First-principles data

BaCu2S2(100) surface in I41/amd by r²SCAN → surface energy γ 0.37 J/m2
TiWO5 in Cc by r2SCAN+rVV10 → calculated minimum direct band gap 2.66 eV
MnFe5 in P6/mmm by r²SCAN → average volume per atom 13.7 Å^3/atom
RbBaLuSeO6 in F-43m by r²SCAN → density 7.18 g cm⁻³, energy above the convex hull of competing phases 166 meV per atom, cohesive energy 4.86 eV atom⁻¹
In2Ta2O5 in P21/c by r²SCAN → average volume per atom 15.7 Å^3/atom
Si2CO2 in I41/amd by r2SCAN+rVV10 → ΔHf -1.72 eV atom⁻¹
TiNbVSn in Pmmm by r²SCAN → net magnetic moment μ 0.00 μB/atom
GeSi2N4 in P21/m by r2SCAN+rVV10 → calculated minimum direct band gap 4.41 eV
Mn3Si (trimanganese silicide) in I4/mmm by r2SCAN+rVV10 → net magnetic moment μ 0.27 μB/atom
In3Te4Br in Cm by r2SCAN+rVV10 → net magnetic moment μ 0.00 μB/atom
Mo3BN5 in Cm by r²SCAN → density 6.07 g cm⁻³, energy above the convex hull of competing phases 82 meV per atom, cohesive energy 5.89 eV atom⁻¹, density of states at the Fermi energy 0.14 per eV per atom
SrLa2MnO6 in P-1 by r2SCAN+U → ΔHf -3.15 eV atom⁻¹
InMoO6 in P2 by r2SCAN+rVV10 → largest atom-resolved magnetic moment 0.58 Bohr magnetons, magnetic polarization J 0.00 T, FM stabilisation energy against the most favourable competing order -9 meV per magnetic atom
B2N2Se in P2 by HSE06 → calculated minimum direct band gap 2.45 eV
MnTh2N4 in I4/mmm by PBEsol → ΔHf -1.39 eV atom⁻¹
ZrAuTl in F-43m by r²SCAN → relative energy of the ZrBeSi-type structure 75 meV per atom
Bi2IrVTe6 in P-1 by r2SCAN+rVV10 → density 8.04 g cm⁻³, energy above the convex hull of competing phases 76 meV per atom, cohesive energy 3.56 eV atom⁻¹, density of states at the Fermi energy 0.10 per eV per atom
ReFeNi2 in Pmmm by r²SCAN → calculated bandgap energy 0.00 eV
ScNi2B in P6222 by r²SCAN → ΔHf -0.56 eV atom⁻¹
Bi2Mn4O9 in C2/c by r²SCAN → shear modulus 55 GPa, Young's modulus 146 GPa
Tm5ZrMnCo9Si2 in R3m by r²SCAN → shear modulus 54 GPa, Young's modulus 142 GPa
Si3S7 in P1 by r2SCAN+rVV10 → density 2.13 g cm⁻³, energy above the convex hull of competing phases 6 meV per atom, cohesive energy 4.27 eV atom⁻¹
Au2CmBr5 in Fddd by r2SCAN+rVV10 → largest atom-resolved magnetic moment 6.74 Bohr magnetons, magnetic polarization J 0.00 T, FM stabilisation energy against the most favourable competing order -6 meV per magnetic atom
TiV2O4(310) surface in Fd-3m by r2SCAN+U → VBM depth below vacuum 3.73 eV